Simulation summary

crystal & symmetry & system & method & remark & result \\
\hline
InSn3 & Pm-3m, #221 & - & DFT (PBEsol) & - & density of states within about 0.2 eV of the Fermi energy 0.547 states/eV per atom; avg. Fermi velocity vF 9.318 10⁵ m/s \\
ZrRu2Nb2N5 & Imm2 & - & DFT (LDA) & - & density of states within about 0.2 eV of the Fermi energy 0.522 states/eV per atom \\
Cr2P & I41/amd & - & revPBE & doubtful: the average over energy may be far from the value at the Fermi level itself, and can even change the other way & density of states within about 0.2 eV of the Fermi energy 1.313 states/eV per atom \\
Pt4GeSi3 & Pm & -1.2% uniaxial strain along [100] & DFT (PBEsol) & - & density of states within about 0.2 eV of the Fermi energy 0.229 states/eV per atom; strain energy 1.275 meV per atom; applied uniaxial stress (σ > 0 for tension) -2.207 GPa \\
LuAg2 & I4/mmm & on the lattice of ScAg2 & DFT (PBEsol) & - & density of states within about 0.2 eV of the Fermi energy 0.321 states/eV per atom; avg. Fermi velocity vF 6.720 10⁵ m/s; intraband plasma frequency ωp (isotropic average) 5.072 eV; in-plane Drude plasma frequency 5.318 eV; bare c-axis plasma frequency ωp,c 4.542 eV; bulk resistivity × MFP, directional mean 15.05 10⁻¹⁶ Ω m² \\
ordered Ge0.625Sn0.375 & P3m1, #156 & -2% (11-20) biaxial strain & DFT (PBE) & - & density of states within about 0.2 eV of the Fermi energy 0.074 states/eV per atom; strain energy 8.057 meV per atom; ⟨σ∥⟩ (tension positive) -2.217 GPa \\
NbP & P-6m2, #187 & - & PW91 & - & density of states within about 0.2 eV of the Fermi energy 0.278 states/eV per atom \\
CN2Ta2W & Pm, #6 & - & DFT (PBEsol) & - & density of states within about 0.2 eV of the Fermi energy 0.147 states/eV per atom \\